Within rev-vdW-DF2, CO adsorbed on Al/Co-terminated CoAl(110) precovered with 6.6 O per nm² (0.91 nm² cell) (remark: this method missed its lab check on clean surfaces; the program warned about an electronic state) is found to have an Ead (negative = bound) of -2.32 eV and a weakening of adsorption relative to the clean surface (positive if weaker) of -0.02 eV.
Within r2SCAN on HSE06 geometries, a complex of a Hf atom occupying a La lattice site and a missing O atom in A-type lanthana (charge -2, spin 3/2, on the O site with 4 La at a mean 2.39 Å, about C3v symmetry, nucleus: La with 7 O at 2.39 to 2.79 Å, 3.87 Å from the atom with the most spin, mean of 3 alike) (remark: hardly checked against measurements for such a metal; the ground state is unsure; the orbital term is left out, and may be large; the isotropic part lacks core polarization) is found to have a ¹³⁹La Fermi contact hyperfine coupling of 0.57 MHz and a ¹³⁹La dipolar hyperfine term A_dip (A∥ = A_iso + 2A_dip) of 0.69 MHz.
Within LAK on r2SCAN geometries, a Ga atom (bonded to 5 O; 3.59 Å from the defect) at an O vacancy holding one H (charge +1; as H on metal; the missing O was bonded to 3 Ga; nearest metals Ga at 1.7 Å, Ga at 2.1 Å, Ga at 3.0 Å, Ga at 3.0 Å and Zn at 3.1 Å) in amorphous Ga-Zn oxide (Ga:Zn = 2:1) (remark: such values missed their lab check; a learned potential made the glass) is found to have a nuclear quadrupole coupling constant C_Q of ⁷¹Ga of 18.9 MHz.
Ni on Mo's site in 2H-MoSe2 (space group P63/mmc) was studied in HSE06 (remark: less sure for a partly filled d or f shell; a charge may not be stable; this method missed its lab check), where its (+/0) charge transition level above the VBM equals 0.08 eV, its (+/0) charge transition level below the CBM equals 1.34 eV, its (-/2-) charge transition level above the VBM equals 1.17 eV and its (-/2-) charge transition level below the CBM equals 0.24 eV.